First-principles data

[PET-OMAD-S (machine-learned potential)] Sc3In in Pm-3m: Hill shear modulus = 39.78 GPa, VRH Young's modulus = 97.31 GPa, single-crystal elastic constant C11 = 94.10 GPa, single-crystal elastic constant C12 = 40.80 GPa, single-crystal elastic constant C44 = 52.03 GPa, polycrystalline Poisson's ratio ν (Hill average) = 0.223
[PET-OMAD-S (machine-learned potential)] ZrMoC2 in P-6m2: Hill shear modulus = 150.9 GPa, VRH Young's modulus = 381.8 GPa, single-crystal elastic constant C11 = 477.2 GPa, single-crystal elastic constant C12 = 150.1 GPa, single-crystal elastic constant C13 = 165.1 GPa, single-crystal elastic constant C33 = 524.6 GPa